DFT results

Q: What does r²SCAN give for intermetallic MoRh8 in I4/mmm?
A: The shear modulus μ is 161 GPa, the modulus of elasticity is 406 GPa, the transverse contraction ratio is 0.26, the calculated density is 12.2 g/cm³, the K is 283 GPa and the universal anisotropy is 0.36.

Task: estimate the r²SCAN result for MnLi2SiS4 in I-4.
Answer: m_e* 4.10 m_0

Q: What does r²SCAN give for Sr3O6P in Cmc21?
A: The V/N is 16.1 Å³ per atom.

Q: What does r²SCAN give for intermetallic TiVAl2 in P4/mmm?
A: The average Ti Bader charge is 0.73 e, the average V Bader charge is 0.25 e and the average Al Bader charge is -0.49 e.

Q: What does r²SCAN give for Ra2GdTaO6 in Fm-3m?
A: The number of electrons in occupied 5d states per Gd atom is 1.3, the centre of gravity of the occupied Gd 5d states with respect to the top of the valence band is -2.43 eV, the number of electrons in occupied 4f states per Gd atom is 7.1, the centre of gravity of the occupied Gd 4f states with respect to the top of the valence band is -1.95 eV, the number of electrons in occupied 5d states per Ta atom is 2.4 and the centre of gravity of the occupied Ta 5d states with respect to the top of the valence band is -3.15 eV.

Task: estimate the r²SCAN result for intermetallic CuAu6In in P4/mmm.
Answer: σ_abs/V for a small spherical nanoparticle in water at λ = 400–700 nm 26 μm²/μm³ and σ_abs/V for a small spherical nanoparticle in water at λ = 700–1350 nm 1.2 μm²/μm³

Task: estimate the r²SCAN result for zirconium cobalt rhodium silicide (ZrCoRhSi2) in I-4m2.
Answer: Fermi-level DOS projected onto Zr 4d orbitals (per eV per Zr atom) 0.66, Fermi-level DOS projected onto Co 3d orbitals (per eV per Co atom) 0.52, Fermi-level DOS projected onto Rh 4d orbitals (per eV per Rh atom) 0.26 and Fermi-level DOS projected onto Si 3p orbitals (per eV per Si atom) 0.12

Q: What does r²SCAN give for intermetallic Mg2Ni in I4/mcm?
A: The hyperbolic spectral bandwidth Δ(ħω) is 0.00 eV and the mean ε2 over 800–2500 nm (interband only, no Drude term) is 26.

Task: estimate the r²SCAN+U result for InCrSbO6 in P42nm.
Answer: volume magnetization μ_0M 0.23 T

Q: What does r²SCAN+rVV10 give for C24H24CuN6O8S2 in P-1?
A: The energy separation between the spin-up and spin-down valence band maxima is 0.14 eV and the E_CBM(opposite spin) − E_CBM is 0.85 eV.

Task: estimate the r²SCAN+rVV10 result for CaHAt in P4/nmm.
Answer: enthalpy of formation -1.16 eV atom⁻¹

Q: What does r²SCAN shifted to the HSE06 gap give for strontium iridium arsenide (SrIr2As2) in P3221?
A: The static index of refraction (electronic only) is 5.86, the clamped-ion dielectric permittivity ε(∞) is 34.3, the index of refraction at 589 nm is 4.25, the long-wavelength birefringence is 0.562, the refractive-index anisotropy at 589 nm is 1.310 and the direct-transition absorption onset at α = 1 × 10⁴ cm⁻¹ is 0.51 eV.

Task: estimate the r²SCAN+rVV10 result for TlCaCl3 in Cmcm.
Answer: electric field gradient V_zz at Tl -2.26 ×10²¹ V/m², Tl-site field-gradient asymmetry parameter 0.17, electric field gradient V_zz at Ca 0.80 ×10²¹ V/m², Ca-site field-gradient asymmetry parameter 0.40, magnitude of the Ca quadrupole coupling constant 0.788 MHz and max. NQR freq. (Ca) 0.166 MHz

Task: estimate the r²SCAN result for barium silver copper oxide (Ba4AgCuO6) in Cmcm.
Answer: Pugh ratio (K/G) 2.19, longitudinal sound velocity 4.53 km s⁻¹, transverse sound velocity 2.41 km s⁻¹, average sound velocity 2.70 km s⁻¹, Debye temperature (Θ_D) 308 K and lower limit of lattice thermal conductivity 0.77 W/(m·K)

Task: estimate the r²SCAN result for intermetallic Mn2Pd5Ga in Pbam.
Answer: number of electrons in occupied 4p states per Ga atom 2.3 and mean energy of the filled gallium 4p states measured from the Fermi level -3.82 eV

Task: estimate the r²SCAN result for intermetallic NpNi4Hg in F-43m.
Answer: enthalpy of formation -0.21 eV atom⁻¹

Task: estimate the r²SCAN result for barium plutonium rhenium nitride (Ba3PuRe2N8) in P-3m1.
Answer: m_h (∥ ab) 3.7 m_0 and c-axis hole mass m_h,c 4.5 m_0

Q: What does r²SCAN+rVV10 give for potassium sodium titanium sulfide (KNaTiS3) in Cmcm?
A: The calculated band gap E_g is 1.51 eV.

Task: estimate the r²SCAN result for intermetallic SrPd2Ga2 in P4/nmm.
Answer: hyperbolic spectral bandwidth Δ(ħω) 0.00 eV and mean ε2 over 800–2500 nm (interband only, no Drude term) 44

Q: What does r²SCAN give for TiVMoMn in P4mm?
A: The lightness in the CIE L*a*b* color space is 80, the CIE 1976 a* coordinate is 1, the CIELAB b* is 0.00 and the chroma C* is 1.

Q: What does r²SCAN+U shifted to the HSE06 gap give for bismuth iron hafnium oxide (Bi2FeHfO6) in P21/c?
A: The refractive index for 589 nm light polarised parallel to the b-axis is 2.48, the RI at 589 nm (24° from the c axis) is 2.50 and the index of refraction at 11° to the a-axis for a wavelength of 589 nm is 2.54.

Task: estimate the r²SCAN result for niobium carbide (Nb3C2) in Fddd.
Answer: maximum ρλ over the transport axes 27.1 ×10⁻¹⁶ Ω m²

Task: estimate the r²SCAN result for barium magnesium silicide (Ba3MgSi2) in Ibam.
Answer: electron density-of-states effective mass 0.37 m_0, effective density of states at the conduction band edge at 300 K 5.5e+18 per cm³, energy separation between the two lowest conduction bands 0.51 eV, hole effective mass m_h* 0.82 m_0, hole DOS mass m_dh 1.1 m_0 and effective density of states at the valence band edge at 300 K 2.9e+19 per cm³

Task: estimate the HSE06 result for FeCu4BiPbS6 in Pmc21.
Answer: calculated band gap E_g 1.40 eV

Task: estimate the r²SCAN result for Ag2Au3Zn3 in Immm.
Answer: 44 component of the elastic stiffness tensor in Voigt notation 14.2 GPa, 55 component of the elastic stiffness tensor in Voigt notation 45.7 GPa and 66 component of the elastic stiffness tensor in Voigt notation 53.1 GPa

Q: What does r²SCAN+U give for nickel rhodium oxide (NiRhO4) in I41md?
A: The maximum ρλ over the transport axes is 35.5 ×10⁻¹⁶ Ω m² and the transport spin polarization P_t is 25 %.

Q: What does r²SCAN+U+rVV10 give for Ga2MnBr6Cl2 in C2/m?
A: The site-averaged Mn spin moment (incl. induced contributions) is 5 μ_B.

Q: What does r²SCAN+rVV10 give for radium uranium bromide (RaUBr6) in Cc?
A: The enthalpy of formation is -1.90 eV atom⁻¹.

Task: estimate the r²SCAN result for intermetallic NdZn11 in I41/amd.
Answer: DOS(E_F) 0.22 per eV per atom

Q: What does r²SCAN give for intermetallic La3Pd2In9 in Immm?
A: The enthalpy of formation is -0.64 eV atom⁻¹.

Q: What does r²SCAN give for intermetallic MgPd3In3 in R-3m?
A: The Pd–In nearest-neighbor distance is 2.77 angstrom and the Mg–Pd nearest-neighbor distance is 2.79 angstrom.

Task: estimate the HSE06 result for Ca2SnSe4 in Pnma.
Answer: calculated direct gap E_g^dir 2.65 eV, calculated SOC-corrected band gap 2.53 eV and calculated direct gap E_g,dir with spin-orbit coupling included 2.53 eV